Simulation summary

r²SCAN run on AgCuIn2Se4(100) slab [I-42m], 8.9-Å-thick slab finished: electron affinity (EA) = 5.14 eV
GGA-PBEsol run on strontium peroxide(100) slab [Immm], 6.3-Å-thick slab finished: electron affinity (EA) = 1.60 eV
LDA run on ScTeI [P3m1], isolated sheet, 1-layer slab (remark: doubtful) finished: electron affinity (EA) = 4.08 eV
LAK run on Tl2O2ClBr [Pmm2], isolated sheet, 1-layer slab (remark: doubtful) finished: electron affinity (EA) = 6.27 eV
BEEF-vdW run on RhPoBr [C2/m], isolated sheet, number of layers: 2 finished: electron affinity (EA) = 4.39 eV
GGA-PBEsol run on Li2BaSiTe4(100) slab [I-42m], 7.5-Å-thick slab finished: electron affinity (EA) = 3.99 eV
r²SCAN run on PtSeTe [P-3m1], isolated sheet, 1-layer slab finished: electron affinity (EA) = 5.01 eV
SCAN+rVV10 run on CsRb4Br5 [Immm], (001) surface, 12.2 Å film finished: electron affinity (EA) = 1.34 eV
HSEsol run on HfZrSnS6, isolated sheet finished: electron affinity (EA) = 5.68 eV
r2SCAN+rVV10 run on BiSF [P3m1], sheet, 3 layers (remark: doubtful) finished: electron affinity (EA) = 6.94 eV
HSEsol run on MgAs2O6(11-20) slab [P-31m], 4.8-Å-thick slab finished: electron affinity (EA) = 5.05 eV
r²SCAN run on MgCd2S2Se(100) slab [Imm2], 6.2-Å-thick slab finished: electron affinity (EA) = 3.74 eV
HISS run on Ga3AlPSb3, (11-20)-oriented slab, slab thickness of about 8 Å, indexed in the ordered cell, Sb atoms nearest the surface replaced with As finished: electron affinity (EA) = 3.79 eV
LDA+U run on KH2MnPO5(100) slab [Pmn21], 5.7-Å-thick slab (remark: not the ground state) finished: electron affinity (EA) = 2.16 eV
N12 run on HfZrO4 [I41/amd], (110) surface, 7.1 Å film finished: electron affinity (EA) = 1.90 eV
r2SCAN+D3(BJ) run on MgCdO2(010) slab [Pmmn], 9.0-Å-thick slab finished: electron affinity (EA) = 3.22 eV